According to SevenNet-0 (machine-learned potential), Nb2Te3Se3 (Pm) (remark: doubtful: it includes the strain energy of another functional's geometry) has a ΔE_mix vs. P21/m NbTe3 and P21/m NbSe3 of 11.05 meV/atom.

According to SevenNet-0 (machine-learned potential), NbTe2Se (Pm) (remark: doubtful: it includes the strain energy of another functional's geometry) has a ΔE_mix vs. P21/m NbTe3 and P21/m NbSe3 of 1.191 meV/atom.

According to r²SCAN+D3(BJ), Nb2TeSe5 (Pm) (remark: doubtful) has a ΔE_mix vs. P21/m NbTe3 and P21/m NbSe3 of 6.377 meV/atom.